{"compound": "hydroxylated (0001) surface of α-Al2O3 at a bridging OH coverage of 15.3 nm⁻²", "system": "band of the O-H stretch of hydrogen-bonded OH bonded to two Al (the higher in wavenumber of 2 such; 3 modes per cell) at the reacting site after the step O-H* + Si(nPr)Cl3 → O-Si(nPr)Cl2* + HCl, 1.4 nm² cell", "method": "r2SCAN+rVV10", "remark": "such values missed their lab check in r2SCAN+rVV10; the product may have lower forms", "harmonic wavenumber of the band's lowest mode [cm-1]": 3743, "harmonic wavenumber of the band's highest mode [cm-1]": 3781, "harmonic wavenumber (as seen by a field normal to the surface) [cm-1]": 3769, "harmonic wavenumber (as seen by a field parallel to the surface) [cm-1]": 3748}